4H-SiC (space group P63mc), Cl on C's site next to vanadium (V, which isn't a vacancy) on Si's site, 4H polytype, charge 0, spin 1, on the quasi-cubic site of C and the quasi-cubic site of Si, about Cs symmetry, nucleus: Si with 4 C at 1.84 to 1.90 Å, 3.17 Å from the atom with the most spin, mean of 2 alike
functional: HSE06
remark: the isotropic part lacks core polarization
isotropic ²⁹Si hyperfine coupling a: -6.36 MHz
axial ²⁹Si hyperfine coupling b (A∥ = a + 2b): -0.60 MHz

M-phase (P21/c) ZrO2 (-111) film with 6 layers of metal ions and vacuum on both sides, with 2 H2O taken up on each face, doped with 2 N for O and 1 O vacancy per 44 Å² cell, dopants in the middle layers
functional: PBEsol on r2SCAN+rVV10 geometries
remark: not checked against measurements; sensitive to the arrangement of H
magnitude of the change on doping in the vacuum-level step: 0.21 eV

VN (space group P-6m2), Ge migration by the vacancy mechanism, on V's site, paired with a vacancy of V
functional: RPBE on r2SCAN geometries
remark: the same calculation in r2SCAN missed its lab check; a structure wasn't relaxed in its final electronic state
activation energy of diffusion at a fixed vacancy concentration: 2.13 eV

co-substituted layered hexagonal Al0.75Sc0.25N (no buckling allowed) with Be at a cation fraction of 8.33% and O at an anion fraction of 8.33%, stress-free, one quasi-random Al32Sc12Be4N44O4 cell
functional: HSE06 on r2SCAN+rVV10 geometries
remark: not checked against measurements
energy relative to the wurtzite phase: 119.3 meV per formula unit

tetragonal SrTiO3, vanadium substituting for Ti, charge -1, spin 1, about C1 symmetry, nucleus: V with 6 O at 1.96 to 2.03 Å, part of the defect and with the most spin
functional: r2SCAN on HSE06 geometries
remark: transition-metal guests' couplings missed their lab check; some of the distortion may be the host's own; the orbital term is left out, and may be large
isotropic ⁵¹V hyperfine coupling a: -89.1 MHz
axial ⁵¹V hyperfine coupling b (A∥ = a + 2b): 42.7 MHz

theta-Al2O3, vacancy-assisted diffusion of substitutional Ca on Al sites, path: the lowest for long-range travel along one line, charge -4
functional: r²SCAN
remark: depends on the cell's size; a rival form or path lies close; not checked against measurements
lowest principal value of the saddle's elastic dipole less the ground state's orientation average (positive if it expands the crystal): -5.1 eV
middle principal value of the saddle's elastic dipole less the ground state's orientation average (positive if it expands the crystal): 11.0 eV
highest principal value of the saddle's elastic dipole less the ground state's orientation average (positive if it expands the crystal): 33.2 eV

amorphous InGaZnO4 surface at a coverage of 6.9 OH per nm², F atom (in F4Mo; bonded to Mo; accepting an H bond from O; one of 2 alike) of the adsorbed product of the step O-H* + O-MoF5* → (O)2MoF4* + HF (earlier: MoF6 binds at O-H and loses F as HF), coverage 0.86 per nm²
functional: r2SCAN on r2SCAN+rVV10 geometries
remark: one small patch, and a learned potential made the glass; the surface is metastable, as it has a lower form; the product may have lower forms
Bader charge of F (ground state): -0.67 e
range of the initial-state F 1s shifts over the like atoms (highest less lowest): 0.56 eV

the aqueous cleavage of the Si-Si bond of Si(OH)F-Si on an edge of a ten-atom cage cut from silicon and capped with H, as on a (100) face (a cluster model of silicon) by acid hydrolysis with H3O⁺, 3 further explicit waters, etchant at 1 mol/L, associative path
functional: r2SCAN-D4/SMD//B3LYP-D4
remark: this method missed its lab check; probably too high, as the hydronium must stay beside the bond
Gibbs energy of the reactant complex relative to the separated reactants (25 °C): 25.4 kJ/mol
Gibbs energy of the first transition state relative to the separated reactants (Si-O forms, 25 °C): 73.1 kJ/mol
Gibbs energy of the first intermediate relative to the separated reactants (adduct, 25 °C): 64.0 kJ/mol
Gibbs energy of the second intermediate relative to the separated reactants (adduct, 25 °C): 90.0 kJ/mol
Gibbs energy of the third transition state relative to the separated reactants (Si-Si breaks, 25 °C): 117.1 kJ/mol
Gibbs energy of the third intermediate relative to the separated reactants (with the bond broken and a new group on the center, 25 °C): 104.9 kJ/mol

clean β-Si3N4(10-10) surface, surface Si atom (bonded to 3 N, and to C of the adsorbate; 0.5 Å above the adsorbate-free surface's top heavy atom; one of 2 alike) beside reacted InMe3 (split into CH3In (on N) and 2 × CH3 (on Si)), coverage 0.76 per nm²
functional: r2SCAN on r2SCAN+rVV10 geometries
remark: other products may be lower
Bader charge of Si (ground state): 3.03 e
Bader charge of Si (with the core hole, counting its charge): 2.77 e
range of the initial-state Si 2p3/2 shifts over the like atoms (highest less lowest): 0.24 eV

CoH(PF3)4(a) → Co(PF3)4(a) + H(a) on CoSi2(110)-Co/Si
functional: optB88-vdW//rev-vdW-DF2
remark: the same calculation in rev-vdW-DF2 missed its lab check
activation barrier from the adsorbed reactant: 0.54 eV
energy of the transition state relative to the gas-phase reactant: -0.21 eV

wurtzite AlN, S_N-Zn_Al pair, charge +1, spin 1/2, about Cs symmetry, nucleus: S with 3 Al at 2.19 to 2.27 Å and 1 Zn at 2.23 Å, part of the defect, 3.22 Å from the atom with the most spin
functional: PBEsol on HSE06 geometries
remark: the isotropic part lacks core polarization
isotropic ³³S hyperfine coupling a: 1.17 MHz
axial ³³S hyperfine coupling b (A∥ = a + 2b): 4.56 MHz

rutile GeO2, Zn_Ge, net spin 1 μB at charge -1 and 0 μB at charge -2
functional: HSE06
transition level above valence band (-1/-2): 0.99 eV
transition level below conduction band (-1/-2): 2.78 eV

product complex of the gas-phase ligand exchange Rh(C2H4)2(acac) + GeH4 → RhH(C2H4)2 + GeH3OC(CH3)(CHC(CH3)(O)), singlet; acac: acetylacetonate
functional: PBE0-D3(BJ)//ωB97X-D3(BJ)
remark: not checked against measurements
enthalpy at 298 K relative to the separated reactants: 70.3 kJ/mol

(0001) face of hexagonal-phase La2O3 after hydroxylation, with OH at an areal density of 10.0 nm⁻², surface O atom (bonded to H and 2 La, and to Ta of the adsorbate; donating an H bond to O; level with the adsorbate-free surface's top heavy atom) beside the adsorbed product of the step O-H* + Ta(NtBu)(NEt2)3 → O-Ta(NtBu)(NEt2)2* + HNEt2, coverage 0.83 per nm²
functional: r2SCAN on r2SCAN+rVV10 geometries
remark: one of several forms of this termination; the surface is metastable, as it has a lower form; the product may have lower forms; a little less sure, as it converged slowly
Bader charge of O (with the core hole, counting its charge): -0.86 e

Y2O3 in the amorphous state, reaction Y-O + H2 → Y-H + H-O of one molecule with one Y-O bond, at one 2.28 Å bond picked for a low product, with the attacked Y bonded to 6 O, and the leaving O to 4 Y at angles of 89°, 100° and 134° to the bond
functional: transition-state theory on r2SCAN+rVV10
remark: not checked against measurements; a learned potential made the glass; other bonds change too; the search is unsure in glasses with a metal; the attacked bond doesn't fully break; no tunnelling or back reaction
log10 of the rate constant in s⁻¹ (once the molecule is beside the bond, 400 °C): 10.6
log10 of the rate per bond in s⁻¹ (in equilibrium with the gas at 1 bar, 400 °C): 2.0
log10 of the rate constant in s⁻¹ (once the molecule is beside the bond, 900 °C): 11.4
log10 of the rate per bond in s⁻¹ (in equilibrium with the gas at 1 bar, 900 °C): 3.9

rutile SnO2, In_Sn-Nb_Sn pair, charge +1, spin 1/2, about Cs symmetry, nucleus: In with 6 O at 2.09 to 2.28 Å, part of the defect, 2.28 Å from the atom with the most spin
functional: PBEsol on HSE06 geometries
quadrupole coupling eQVzz/h of ¹¹⁵In: 178 MHz
net spin on the atom (in its Voronoi cell): -0.004 electrons